DFT results

| Formula | System | Method | Remark | Result |
|---|---|---|---|---|
| Sn_Zn defect near the interface between amorphous Al2O3 and the amorphous InGaZn4O7 beneath it | 1.4 Å into the amorphous InGaZn4O7 from interface 2, at a site bonded to 4 O | HISS | one site in one model; a metastable level in HSE06; the same calculation in HSE06 missed its lab check | ε(+1/0) − E_VBM, a-InGaZn4O7 2.26 eV |
| N on O's site near the interface of amorphous HfO2 on amorphous InGaZn4O7 | 0.2 Å into the amorphous InGaZn4O7 from interface 2, at a site bonded to 2 Hf + 1 Zn | TASK | one site in one model; the glass itself may hold the carrier; includes a wider rearrangement of the stack; not converged with the cell's size; the same calculation in HSE06 missed its lab check | ε(+5/+4) − E_VBM, a-InGaZn4O7 0.17 eV; ε(+3/+1) − E_VBM, a-InGaZn4O7 1.44 eV |